DFT results

CaCuV2O7 (P2/c) by r²SCAN => energy above the hull (EAH) 3 meV atom⁻¹, atomization energy per atom 5.65 eV per atom, density 3.49 g/cm³
monoclinic WRb₂O₂F₄ (C2/m, no. 12) by r²SCAN => Vzz at the O nucleus -5.76 ×10²¹ V/m², EFG asymmetry parameter η at the O site 0.01, absolute value of eQV_zz/h at the oxygen nucleus 3.57 MHz, highest O NQR frequency 1.07 MHz, Vzz at the F nucleus -7.92 ×10²¹ V/m², EFG asymmetry parameter η at the F site 0.95
rhombohedral Rh₁₂CaB₆ (R-3m, no. 166) by r²SCAN => interband ε2 at 0.5 eV 87, interband ε2 at 0.75 eV 53, interband ε2 at 1 eV 39, interband ε2 at 1.25 eV 35, interband ε2 at 1.5 eV 32, interband ε2 at 2 eV 22
hexagonal Fe₂B₃ (P6₃/mmc, no. 194) by r²SCAN => B0 290 GPa
CoMn2SiO4 (Cm) by r2SCAN+U => total magnetic moment per atom 0.00 μB per atom
orthorhombic Ni₃Fe (Cmmm, no. 65) by r²SCAN => nearest-neighbour bond length d(Fe–Ni) 2.47 Å, Ni–Ni nearest-neighbor distance 2.47 Å
monoclinic W₂InTlO₈ (C2/c, no. 15) by r²SCAN => average Bader charge of Tl 0.86 e, average Bader charge of In 2.09 e, average Bader charge of W 3.10 e, average Bader charge of O -1.14 e
monoclinic RuBiO₄ (P2₁/c, no. 14) by r²SCAN => hole eff. mass (b direction) 1.7 m_0, valence-band hole effective mass at an angle of 7° to c 1.8 m_0, valence-band hole effective mass at an angle of 7° to the reciprocal axis a* 7.0 m_0
orthorhombic Al₂CoZr (Pnma, no. 62) by r²SCAN => total magnetic moment per atom 0.00 μB per atom
trigonal Mo₂EuFrO₈ (P-3m1, no. 164), 151Eu Mössbauer parameters by r²SCAN => isomer shift (IS) at the Eu site relative to EuF₃ 2.2 mm/s
tetragonal Zn₂AuSrSi (I4mm, no. 107) by r²SCAN => N(EF) 0.29 per eV per atom
monoclinic MgBi₄S₇ (Cm, no. 8) by r2SCAN + spin-orbit coupling => hole-band spin splitting 0.00 meV, valence-band spin-splitting coefficient α 0.10 eV Å, CB spin splitting 82 meV, spin-splitting coefficient α for conduction electrons 0.82 eV Å
cubic Cr₄TaZr (F-43m, no. 216) by r²SCAN => ΔEf 0.12 eV per atom
monoclinic UAgBr₅ (C2/c, no. 15) by r2SCAN+rVV10 => average Bader charge of Ag 0.49 e, average Bader charge of U 2.19 e, average Bader charge of Br -0.54 e
orthorhombic Al₃Ag₂IrZr₂Hf (Amm2, no. 38) by r²SCAN => N(EF) 0.64 per eV per atom
rhombohedral Al₃Cu₄ (R-3, no. 148) by r²SCAN => elastic stiffness C11 270 GPa, elastic stiffness C12 96.9 GPa, elastic stiffness C13 59.2 GPa, elastic stiffness C33 305 GPa, elastic stiffness C44 44.0 GPa, elastic stiffness C14 -26.3 GPa
monoclinic ZnSr₂GeN (P2₁/m, no. 11) by r²SCAN => magnetic polarization J 0.023 T, spin polarization ratio at the Fermi level -55 %
La3Ru3Ga (Cmcm) by r²SCAN => reflectivity (450 nm) 57 %, reflectivity (550 nm) 58 %, reflectivity (633 nm) 57 %, reflectivity (650 nm) 57 %
Ca2Pd3Ga5 (Ibam) by r²SCAN => reflectivity (450 nm) 50 %, reflectivity (550 nm) 60 %, reflectivity (633 nm) 67 %, reflectivity (650 nm) 67 %
Ca2Ni3Sn (R-3m) by r²SCAN => absolute value of eQV_zz/h at the nickel nucleus 5.67 MHz, highest Ni NQR frequency 3.26 MHz, Vzz at the Sn nucleus 0.62 ×10²¹ V/m², EFG asymmetry parameter η at the Sn site 0.00
orthorhombic SnGa₃Ni₂La₂ (Cmmm, no. 65) by r²SCAN => elastic stiffness C11 168 GPa, elastic stiffness C12 53.9 GPa, elastic stiffness C13 46.5 GPa, elastic stiffness C22 181 GPa, elastic stiffness C23 61.0 GPa, elastic stiffness C33 137 GPa
trigonal HgP₂ (P-3m1, no. 164) by HSE => calculated minimum direct band gap 0.52 eV, calculated band gap including spin-orbit coupling 0.00 eV
tetragonal ZnHgMg₂S₄ (I-42m, no. 121) by r²SCAN => me* in the ab plane 0.22 m_0, electron effective mass along the c axis 0.28 m_0
tetragonal Ag₆SrAs₂ (P4/mmm, no. 123) by r²SCAN => shear modulus 22.9 GPa, Young's modulus E 62.3 GPa, Poisson ratio 0.36, density 8.15 g/cm³, bulk modulus B 72.7 GPa, universal elastic anisotropy (AU) 0.35